DFT results

We ran HSE06 on a (11-20) slab of ordered AlAs0.5Sb0.5 (P3m1) (t_film = 6.3 Å) and found that its ionisation energy is 5.55 eV.